First-principles data

Q: What does DFT-PBE give for orthorhombic Al8Cu2PtAg (C222)?
A: The E_f is -0.25 eV/atom.